C2N2Ti5V3 (No. 8), (010) surface plane, 6.8 Å film by r²SCAN+rVV10 → work function 3.95 eV